According to r²SCAN+D3(BJ), intermetallic TaZr₂ in Cmmm has a D(E) averaged from about 0.2 eV below to about 0.2 eV above E_F of 1.669 states/eV per atom.

According to sX-LDA, intermetallic TaPd₆Zn in P4/mmm has a D(E) averaged from about 0.2 eV below to about 0.2 eV above E_F of 0.147 states/eV per atom.